Compound & Symmetry & Case & Functional & Remark & ΔE_f [eV] \\
\hline
Y2Au3AgGa4 & P-4m2 & neutral Y interstitial, 30-atom cell, from the pure elements & r²SCAN & doubtful & 1.8 \\
HfTi₄MoN₆ & No. 12 & neutral point defect Hf_Ti (site 2 of 2), 36-atom simulation cell, with respect to the elemental phases & HSE & doubtful: it includes the strain energy of another functional's geometry & 0.1 \\
In₃Ga₃As₂Sb₄ & No. 156 & neutral point defect As_In (site 3 of 3), 36-atom simulation cell, with respect to the elemental phases & MACE-MPA-0 (machine-learned potential) & - & 1.3 \\
Ca₃BiO₆ & No. 148 & neutral point defect Ca_Bi (site 1 of 2), 40-atom simulation cell, with respect to the elemental phases & r²SCAN & doubtful: two programs disagree under PBEsol & 2.7 \\
ZrV₄W & No. 216 & neutral vanadium antisite on the Zr site, 24-atom simulation cell, with respect to the elemental phases & HSE & doubtful: it includes the strain energy of another functional's geometry & 0.1 \\
KGeO₆I & No. 149 & neutral point defect V_O, 27-atom simulation cell, with respect to the elemental phases & TPSS & doubtful: it includes the strain energy of another functional's geometry & 1.4 \\
In₇AlN₈ & No. 156 & neutral point defect V_N (site 1 of 8), 48-atom simulation cell, with respect to the elemental phases & r²SCAN & - & 1.9 \\
Ga3Al3N5P & Cm & neutral Al interstitial, 36-atom cell, from the pure elements & MACE-MPA-0 (machine-learned potential) & - & 2.5 \\
YCrO₄F & No. 12 & neutral point defect V_O (site 1 of 3), 28-atom simulation cell, with respect to the elemental phases & r²SCAN & - & 3.5 \\
TaPt3Se6Te2 & P3m1 & neutral Te-on-Pt antisite (site 3 of 3), 36-atom cell, from the pure elements & r2SCAN+D3(BJ) & - & 1.8 \\
Rb2KAt3 & P-3m1 & neutral K vacancy, 24-atom cell, from the pure elements & r²SCAN & - & 4.4 \\
Y3Pt2Zn9 & C2/m & neutral Zn vacancy (8-fold site), 28-atom cell, from the pure elements & GGA-PBEsol & doubtful: it relaxed to a cell whose proportions differ from the given one's by over 8% & 1.4 \\